Relaxed structures from a DFT study of the aqueous cleavage of the Si-O bond of Si(C(CH3)3)(CH3)2-OSiH3 (a cluster model of a silylated oxide or low-k film) by HF with H3O⁺; 3 further explicit waters, its parts already together

They can include metastable forms and fragments. Learned potentials proposed many of the starting structures.

The reactants' complex (6 C, 1 F, 28 H, 5 O and 2 Si atoms, charge +1, singlet), relaxed in B3LYP-D4 in a continuum of water:
42
pbc="F F F"
C 0.523 -0.62 1.142
C -0.324 0.623 1.474
C 0.246 1.314 2.729
C -1.779 0.19 1.739
Si -0.273 1.841 0.029
C -1.194 3.417 0.406
C 1.459 2.197 -0.545
O -1.061 1.093 -1.282
Si -2.533 1.346 -2.014
F -1.084 -3.024 -1.884
O 0.176 -0.897 -2.519
O 2.445 -3.193 0.162
O -0.123 -3.997 0.048
O 2.554 -1.381 -1.896
H 0.47 -1.35 1.969
H 1.584 -0.366 0.992
H 0.168 -1.126 0.232
H 1.282 1.659 2.574
H 0.257 0.609 3.579
H -0.358 2.185 3.029
H -1.82 -0.494 2.605
H -2.209 -0.344 0.876
H -2.432 1.049 1.964
H -1.237 4.069 -0.482
H -2.224 3.227 0.747
H -0.674 3.972 1.203
H 1.967 1.281 -0.885
H 1.448 2.915 -1.381
H 2.055 2.633 0.272
H -2.526 2.639 -2.737
H -2.729 0.232 -2.968
H -3.615 1.351 -1.003
H -0.654 -3.459 -0.998
H -0.226 -0.133 -2.004
H -0.341 -1.729 -2.279
H 1.176 -1.05 -2.227
H 3.083 -3.921 0.08
H 2.646 -2.774 1.016
H 0.83 -3.711 0.126
H -0.567 -3.664 0.845
H 3.048 -0.6 -1.601
H 2.564 -2.01 -1.131

The products' complex (6 C, 1 F, 28 H, 5 O and 2 Si atoms, charge +1, singlet), relaxed in B3LYP-D4 in a continuum of water:
42
pbc="F F F"
C -0.696 1.253 2.588
C -0.019 0.472 1.441
C -0.48 1.046 0.086
C -0.412 -1.016 1.531
Si 1.85 0.659 1.618
C 2.521 -0.047 3.198
C 2.456 2.383 1.294
O -2.22 -1.54 -1.862
Si -3.58 -1.776 -0.943
F 2.521 -0.277 0.405
O 1.896 -1.139 -2.053
O 0.106 -2.885 -1.802
O -1.763 0.837 -3.061
O 0.943 0.693 -3.515
H -0.442 2.325 2.562
H -1.794 1.17 2.5
H -0.411 0.86 3.577
H -1.573 0.937 -0.017
H -0.014 0.52 -0.76
H -0.243 2.117 -0.009
H -0.106 -1.465 2.489
H 0.038 -1.609 0.719
H -1.508 -1.121 1.452
H 2.211 -1.094 3.339
H 2.154 0.538 4.057
H 3.622 -0.003 3.203
H 2.155 2.738 0.296
H 2.04 3.076 2.043
H 3.555 2.427 1.364
H -4.769 -1.994 -1.807
H -3.325 -2.987 -0.132
H -3.835 -0.61 -0.063
H 0.178 -3.311 -0.932
H -2.084 -0.668 -2.318
H 1.506 -0.363 -2.628
H 2.114 -0.783 -1.159
H -0.773 -2.419 -1.796
H 1.333 1.559 -3.316
H -2.294 1.012 -3.856
H -1.983 1.556 -2.446
H 1.15 -1.869 -1.931
H -0.028 0.796 -3.357
